Calculated properties

crystal; symmetry; system; method; remark; result
B2C2La; P4/mbm; dilute-limit Al incorporation; r2SCAN; "it replaces B; with a chemical potential of -0.83 eV for the replaced atom"; enthalpy of solution from the pure element 1.93 eV
HfMoN2 (hafnium molybdenum nitride); Pnma; dilute-limit V incorporation; r2SCAN; "it replaces Mo; with a chemical potential of 0.0 eV for the replaced atom"; enthalpy of solution from the pure element -1.65 eV
BaMg2Ge2; I4/mmm; dilute Ta solute; r2SCAN; "it replaces Mg; with a chemical potential of -0.44 eV for the replaced atom"; enthalpy of solution from the pure element 0.62 eV
rock-salt zirconium(III) nitride; Fm-3m; dilute-limit Zn incorporation; r2SCAN; "it replaces Zr; with a chemical potential of -2.72 eV for the replaced atom"; enthalpy of solution from the pure element 1.01 eV
Y-Sn compound Y5Sn3; P63/mcm; dilute-limit Ga incorporation; r2SCAN; "it replaces Sn; with a chemical potential of -2.31 eV for the replaced atom"; enthalpy of solution from the pure element -1.65 eV
WC-type niobium(III) nitride; -; dilute-limit Cu incorporation; r2SCAN; "it replaces Nb; with a chemical potential of -1.63 eV for the replaced atom"; enthalpy of solution from the pure element 2.56 eV
ScRh6P4 (scandium rhodium phosphide); P-6; dilute-limit Cu incorporation; r2SCAN; "it replaces Rh; with a chemical potential of -0.95 eV for the replaced atom"; enthalpy of solution from the pure element 0.11 eV
Nb (columbium); -; dilute-limit Mn incorporation; r2SCAN; it replaces Nb; "enthalpy of solution from the pure element 0.19 eV; solution enthalpy at the solid solubility limit 0.24 eV; volume change -3.8 Å³ per solute atom; impurity magnetic moment 3.5 Bohr magnetons"
B20 manganese silicide; -; dilute-limit Sr incorporation; r2SCAN; "it replaces Mn; with a chemical potential of -0.6 eV for the replaced atom"; enthalpy of solution from the pure element 5.22 eV
α-ditantalum carbide; -; dilute-limit Ru incorporation; r2SCAN; "it replaces Ta; with a chemical potential of -0.64 eV for the replaced atom"; enthalpy of solution from the pure element 1.13 eV
Ta-Ru compound TaRu7; P-6m2; dilute-limit Si incorporation; r2SCAN; "it replaces Ru; with a chemical potential of 0.0 eV for the replaced atom"; enthalpy of solution from the pure element -0.99 eV
LuNi4B (lutetium nickel boride); P6/mmm; dilute-limit Ca incorporation; r2SCAN; "it replaces Lu; with a chemical potential of -1.89 eV for the replaced atom"; enthalpy of solution from the pure element -0.67 eV